LaY₄Ta₂O₁₂ [#8] | PBEsol | Hill shear modulus: 68.34 GPa | VRH Young's modulus: 179.3 GPa | Γ-point frequency of the computational cell's topmost phonon branch: 750.7 cm⁻¹ | mixing energy relative to La₅Ta₂O₁₂ and Y₅Ta₂O₁₂ in the C2/m structure: 15.07 meV/atom | ν_VRH: 0.312 | isotropic aggregate V_P: 6.086 km/s
CrPb₃SeTe₃ [#160] | PBEsol | DOS near E_F (about ±0.2 eV): 0.382 states/eV per atom | spin polarisation near the Fermi level: 84.30 % | largest atomic spin magnetic moment: 3.689 Bohr magnetons
AuBiS₂ [#166], (0001) in-plane biaxial strain of -1.5% | N12 (remark: without LO-TO splitting) | highest Γ-point phonon frequency: 385 cm⁻¹
Lu₄Si₃GeS₄ [#121] | r2SCAN | ρ: 7.149 g/cc | mean nearest-neighbour (NN) spacing: 2.644 angstrom | cell length a: 5.144 angstrom | lattice constant c: 17.29 angstrom | mean separation ⟨d⟩ between germanium and its 4 closest neighbors: 2.572 angstrom | mean separation ⟨d⟩ between silicon and its 4 closest neighbors: 2.572 angstrom